{"formula": "Ti5O9", "sg": "P-1", "xc": "optB88-vdW//rev-vdW-DF2", "remark": "open d shells are described poorly without a U; a lower electronic state may exist; only collinear orders in a small cell were searched", "net magnetic moment per formula unit [μB]": 0.90, "largest atomic moment [μB]": 0.29}
{"formula": "amorphous indium gallium zinc oxide with an atomic ratio of In:Ga:Zn = 4:1:1", "case": "In atom (bonded to 6 O at 2.04 to 2.33 Å), quenched sample no. 2, free of defects", "xc": "r2SCAN with semicore states", "remark": "such values missed their lab check, which had only other elements; a learned potential made the glass; the sign means little, as η is near 1", "quadrupole coupling C_Q of ¹¹⁵In [MHz]": 156}
{"formula": "bare W(110)", "case": "Mo(CO)6 adsorbed on a full inhibitor layer of hexafluoroacetylacetone (enol) (bound by Hhfac → C5HO2F6* + ½ H2; 2.0 per nm²), less one molecule per cell,, 1.48 nm² cell", "xc": "r2SCAN+rVV10", "shortest distance from the molecule's O to the surface's W [Å]": 2.06, "shortest distance from the molecule's C to the surface's W [Å]": 2.00, "height of the precursor's Mo above the undisturbed layer's top heavy atom [Å]": -1.7, "net Bader charge of the adsorbed molecule [e]": -2.69}
{"formula": "α-quartz SiO2", "sg": "P3221", "case": "interstitial O, charge +1, spin 1/2, about C1 symmetry, nucleus: Si with 4 O at 1.60 to 1.64 Å, 3.92 Å from the atom with the most spin", "xc": "HSE06", "net spin on the atom (in its Voronoi cell) [electrons]": 0.000}
{"formula": "amorphous InGaZnO4 generated with a cooling rate of 3 K/ps", "case": "O atom (bonded to 3 In and 1 Ga; 2.78 Å from the defect) at an O vacancy holding two H (charge +2; as one H on metal and a hydroxyl; the missing O was bonded to 3 Ga; nearest metals Ga at 1.6 Å, Ga at 2.1 Å, Ga at 2.7 Å, Ga at 2.9 Å and In at 3.4 Å)", "xc": "LAK on r2SCAN geometries", "remark": "such values missed their lab check; a learned potential made the glass; includes a lasting rearrangement of the glass", "quadrupole coupling C_Q of ¹⁷O [MHz]": 2.54}
{"formula": "NH2/NH-terminated amorphous Si3N4 (4.3 NH2/nm², 4.3 NH/nm²)", "case": "bis(acetylacetonato)dioxomolybdenum adsorbed, in-plane cell area 2.33 nm²", "xc": "transition-state theory on HSE06-D3(BJ)//r2SCAN+rVV10", "remark": "not checked against measurements; one patch of a glass that a learned potential made; the slab has a lower form", "Arrhenius activation energy of molecular desorption (250 °C) [eV]": 1.26, "log10 of the rate constant of molecular desorption in s⁻¹ (150 °C)": 4.5, "log10 of the rate constant of molecular desorption in s⁻¹ (250 °C)": 7.4, "log10 of the rate constant of molecular desorption in s⁻¹ (350 °C)": 9.3, "log10 of the rate constant of molecular desorption in s⁻¹ (450 °C)": 10.7}
{"formula": "bare Mo(110) slab", "case": "reaction MoOCl4 → MoOCl3* + Cl* at a full inhibitor layer of butylphosphonic acid (bound by BuPO3H2 → PC4H10O3* + ½ H2; 5.9 per nm²), less one molecule per cell,, in-plane cell area 1.54 nm²", "xc": "rev-vdW-DF2//r2SCAN+rVV10", "remark": "not checked against measurements; the inhibitors move aside, over an unknown barrier; the reference layer relaxed to a lower form; the top may be a constrained point on the way into the layer", "transition-state energy (relative to the separated reactants) [eV]": -0.36}
{"formula": "unimolecular decomposition of TiH2Cl(g) to TiH2(g) and Cl(g)", "xc": "B2GP-PLYP-D3(BJ)//ωB97X-D3(BJ)", "remark": "not checked against measurements", "bond dissociation energy at 0 K [eV]": 4.71}
{"formula": "O vacancy in the vicinity of the a-InGaZnO4/a-Al2O3 interface", "case": "d = 2.4 Å from interface 1 into a-InGaZnO4, first shell 2 Ga / 1 Zn", "xc": "HSE06", "remark": "one site in one model; one charge is only metastable; the glass itself may hold the carrier; a nearby site is lower; a lower state of another sort isn't counted; not converged with the cell's size; a lower structure may be missing; this method missed its lab check", "transition level above valence band of amorphous Al2O3 (+2/0) [eV]": 2.25, "transition level below conduction band of amorphous Al2O3 (+2/0) [eV]": 3.19}
{"formula": "amorphous Al2O3 surface with an OH density of 7.2 nm⁻²", "case": "reaction O-H* + GeH4 → O-GeH3* + H2, in-plane cell area 1.11 nm²", "xc": "ωB97M-V//r2SCAN+rVV10", "remark": "r2SCAN+rVV10 missed its lab check on barriers; a higher saddle may lie on the way; a lower path may exist; includes a surface proton's move; one patch of a glass that a learned potential made; other bonds change too; the slab has a lower form", "activation barrier (from the adsorbed state) [eV]": 1.93}
{"formula": "NiAl", "sg": "Pm-3m", "case": "step along [011] on the Al-ended (100) surface, unreconstructed, one layer high, from the vicinal (6 -1 1) surface with terraces 12.2 Å wide, second lowest-energy edge termination in PBEsol at midway chemical potentials, whose least coordinated atom is Al with 6 neighbours, stoichiometric, for the Al atom with 10 neighbours within 2.98 Å", "xc": "PBEsol", "outward displacement from the bulk site (normal to the vicinal surface) [Å]": 0.13, "mean change in its bond lengths from the bulk [%]": 0.9}
{"formula": "amorphous Ta2O5 surface with an OH density of 4.7 nm⁻²", "case": "reaction O-H* + Hf(MeCp)2Me(OMe) → O-Hf(MeCp)2Me* + MeOH (Hf(MeCp)2Me(OMe) = methoxo(methyl)bis(methylcyclopentadienyl)hafnium), in-plane cell area 1.27 nm²", "xc": "ωB97M-V//r2SCAN+rVV10", "remark": "r2SCAN+rVV10 missed its lab check on barriers; one patch of a glass that a learned potential made; the adsorbed molecule has a nearly broken bond; the slab has a lower form", "activation barrier (from the adsorbed state) [eV]": 0.86}
{"formula": "SiH2CH3 adsorbate on the Si termination of HfSi(210) (axis convention b < c < a)", "xc": "RPBE//rev-vdW-DF2", "remark": "the same calculation in rev-vdW-DF2 missed its lab check", "formation energy (against CH4(g), SiH4(g) and H2(g)) [eV]": -0.15}
{"formula": "Heusler Zn2AuCu", "sg": "Fm-3m, No. 225", "case": "r²SCAN geometry", "xc": "r2SCAN + SOC", "remark": "the lattice has imaginary phonons at 295 K in one or more functionals", "product ρλ of resistivity and mean free path (constant mean free path) [×10⁻¹⁶ Ω m²]": 8.23}
{"formula": "reaction PtO(OH)2(g) + e⁻ → Pt(OH)2⁻(g) + O(g)", "xc": "ωB97M-V//ωB97X-D3(BJ)", "remark": "not checked against measurements", "thermochemical threshold energy at 0 K [eV]": 0.37}
{"formula": "AlMe3 adsorbed on hydroxylated bixbyite In2O3(111), with 3.4 bridging OH per nm²", "case": "molecular adsorption, coverage 0.56 nm⁻²", "xc": "ωB97M-V//r2SCAN+rVV10", "remark": "not checked against measurements; at best metastable, as a reacted form is lower in r2SCAN+rVV10", "adsorption energy (against half a free Al2Me6 molecule) [eV]": -1.71}
{"formula": "amorphous Ga2O3 (a-Ga2O3)", "case": "O atom (bonded to 3 Ga; 3.39 Å from the defect) (the lower in coupling of 2 such) at an O vacancy (charge 0; the missing O was bonded to 3 Ga; nearest metals Ga at 1.7 Å, Ga at 1.9 Å, Ga at 3.1 Å, Ga at 3.2 Å and Ga at 3.7 Å)", "xc": "LAK on r2SCAN geometries", "remark": "such values missed their lab check; a learned potential made the glass; includes a lasting rearrangement of the glass", "quadrupole coupling C_Q of ¹⁷O [MHz]": 4.71}
{"formula": "amorphous HfSiO4", "case": "reaction Hf-O + H2 → Hf-H + H-O of one molecule with one Hf-O bond, at one 2.06 Å bond picked as typical, with the attacked Hf bonded to 6 O, and the leaving O to 3 Hf at angles of 111° and 115° to the bond", "xc": "transition-state theory on r2SCAN+rVV10", "remark": "not checked against measurements; a learned potential made the glass; other bonds change too; the search is unsure in glasses with a metal; the attacked bond doesn't fully break; no tunnelling or back reaction", "log10 of the rate constant in s⁻¹ (once the molecule is beside the bond, 400 °C)": 0.0, "log10 of the rate per bond in s⁻¹ (in equilibrium with the gas at 1 bar, 400 °C)": -6.2, "log10 of the rate constant in s⁻¹ (once the molecule is beside the bond, 900 °C)": 5.1, "log10 of the rate per bond in s⁻¹ (in equilibrium with the gas at 1 bar, 900 °C)": -0.7}
{"formula": "Ag", "sg": "Fm-3m, No. 225", "case": "molybdenum on a silver site at a coherent twin boundary (CTB) on (111)", "xc": "r²SCAN", "Bader charge of Mo (on the site nearest the fault plane) [e]": 0.64, "distance from Mo to its nearest atom (on the site nearest the fault plane) [Å]": 2.91, "Bader charge of Mo (far from the fault) [e]": 0.64, "distance from Mo to its nearest atom (far from the fault) [Å]": 2.909, "relaxation volume (far from the fault) [Å³]": 1.6}
{"formula": "single silicon adatom on the silicon/titanium-terminated (110) face of FeB-structured TiSi", "case": "bulk-truncated surface", "xc": "PBEsol", "remark": "not checked against measurements; another, rearranged cut of this plane is lower; this ideal face wouldn't be stable in equilibrium", "effective formation energy (against the bulk, stoichiometric crystal at 300 °C) [eV]": -0.15}
{"formula": "Ag at the coincidence interface of Mo(110) with Ti-terminated TiN(111)", "case": "one solute atom per 0.98 nm², matched at 14:13 surface cells, rotated by 0.8°, TiN strained by 0.2% and -2.7%", "xc": "r²SCAN", "remark": "not checked against measurements; an idealized interface, with no sites tried inside the TiN", "free-surface segregation energy from a substitutional site in bulk Mo (negative if bound) (solute on the TiN fracture surface) [eV]": -2.12}
{"formula": "rutile TiO2", "sg": "P42/mnm, No. 136", "case": "vacancy on the O sublattice (V_O), charge 0, spin 1, about C1 symmetry, nucleus: O with 3 Ti at 1.75 to 2.03 Å, 5.78 Å from the atom with the most spin", "xc": "PBEsol on HSE06 geometries", "isotropic ¹⁷O hyperfine coupling a [MHz]": 1.96, "axial ¹⁷O hyperfine coupling b (A∥ = a + 2b) [MHz]": -0.72, "quadrupole coupling eQVzz/h of ¹⁷O [MHz]": 1.09, "net spin on the atom (in its Voronoi cell) [electrons]": 0.011}
{"formula": "gas-phase oxidative addition Ru(CH3)Cp(CO) + SiH4 → RuH(SiH3)(CH3)Cp(CO)", "xc": "collision theory for hard spheres 5 Å across", "remark": "not checked against measurements; no saddle was found, and the real rate may be far lower; may be far slower at low pressure", "log10 of an upper bound on the rate constant in cm³ molecule⁻¹ s⁻¹ (100 °C, high-pressure limit)": -9.4, "log10 of an upper bound on the rate constant in cm³ molecule⁻¹ s⁻¹ (200 °C, high-pressure limit)": -9.3, "log10 of an upper bound on the rate constant in cm³ molecule⁻¹ s⁻¹ (300 °C, high-pressure limit)": -9.3, "log10 of an upper bound on the rate constant in cm³ molecule⁻¹ s⁻¹ (400 °C, high-pressure limit)": -9.3}
{"formula": "alpha-AlF3", "sg": "R-3c, No. 167", "case": "interstitial Cr atom (Cr_i), at the chemical-potential limit giving the lowest formation energy, Δμ(Cr) = 0 eV (elemental reference)", "xc": "r2SCAN with HSE06 band edges", "remark": "a lower state may be missing; the guest may have taken a host atom's site; not checked against measurements", "formation energy with Fermi level at valence band top (charge -1) [eV]": 16.04, "formation energy with Fermi level at valence band top (charge -2) [eV]": 26.55}
{"formula": "amorphous indium gallium zinc oxide with an atomic ratio of In:Ga:Zn = 1:1:2", "case": "H atom (of a hydroxyl; nearest O at 0.986 and 2.01 Å; its O has Zn at 1.97 Å (which has 4 O), Zn at 2.05 Å (4 O), In at 2.31 Å (5 O)) at interstitial H (charge -1; as a hydroxyl; nearest metals Zn at 2.4 Å, Zn at 2.4 Å, Zn at 2.5 Å, Ga at 2.8 Å and In at 3.0 Å)", "xc": "LAK on r2SCAN geometries", "remark": "such values missed their lab check, which had only other elements; a learned potential made the glass; it may ionize in a larger cell; metals trap two of the electrons, and in HSE06 such forms are almost never as stable as charge +1", "quadrupole coupling C_Q of ²H [MHz]": 0.237, "field-gradient asymmetry η": 0.03}
{"formula": "gas-phase dissociative ionization e⁻ + Ti(MeCp)F3 → Ti(MeCp)F2⁺ + F + 2 e⁻", "xc": "PBE0-D3(BJ)//ωB97X-D3(BJ)", "remark": "not checked against measurements", "thermochemical threshold energy at 0 K [eV]": 12.76}
{"formula": "gaseous CoClBr2", "case": "name: dibromochlorocobalt", "xc": "CCSD(T)//ωB97X-D3(BJ)", "remark": "not checked against measurements; not a one-electron transition, so may not be a spectrum's first strong band", "vertical electron affinity [eV]": 4.13, "anion vertical detachment energy [eV]": 4.83}
{"formula": "wurtzite Al0.75Sc0.25N with B on 8.33% of the cation sites", "case": "(0001) film at -2% biaxial strain, one quasi-random Al32Sc12B4N48 cell, single domain", "xc": "LDA", "remark": "not checked against measurements", "piezoelectric constant e33 [C/m²]": 1.96, "piezoelectric constant e31 [C/m²]": -0.63, "piezoelectric constant e15 [C/m²]": -0.43, "piezoelectric constant e31,f of a clamped film [C/m²]": -1.54}
{"formula": "TiN(111) ending in a complete oxygen layer at the would-be nitrogen sites, with every third O atom bonded to H", "case": "reaction O-H* + HfCpCl3 → O-Hf(C5H5)Cl2* + HCl (HfCpCl3 = trichloro(cyclopentadienyl)hafnium), in-plane cell area 0.93 nm²", "xc": "RPBE//r2SCAN+rVV10", "remark": "r2SCAN+rVV10 missed its lab check on barriers; a lower path may exist; other bonds change too", "activation barrier (from the adsorbed state) [eV]": 1.57, "transition-state energy (relative to the separated reactants) [eV]": 1.63}
{"formula": "Y interstitial in a-Si3N4", "case": "charge state +2, averaged over the lowest-energy site in each cell", "xc": "r²SCAN", "remark": "a learned potential made the glass; the guest binds to a flaw of the glass in some cells; charge or spin leaves the guest in some cells; an electronic state is unsure", "Bader charge of Y [e]": 2.02, "net spin moment [μB]": 1}
{"formula": "gaseous hexafluoroacetylacetone (enol) (Hhfac)", "case": "C atom (bonded to O and 2 C; C-O 1.31 Å, C-C 1.36 to 1.52 Å), free molecule", "xc": "PBEsol ΔSCF on r2SCAN+rVV10 geometries", "core-level C 1s binding energy (from the vacuum level, calibrated to one measured line) [eV]": 294.26, "core-level C 1s binding-energy shift (relative to C bonded to 4 H in gaseous CH4) [eV]": 3.42}
{"formula": "gas-phase addition Ta((CH3)3CN)(N(CH3)2)3 + BH3 → TaH(BH2NC(CH3)3)(N(CH3)2)3", "xc": "r2SCAN-D4//ωB97X-D3(BJ)", "remark": "not checked against measurements; part of the path wasn't followed, so the barrier may be higher", "transition-state enthalpy at 298 K (relative to the separated reactants, singlet path, step 2 of 2) [kJ/mol]": -108.7}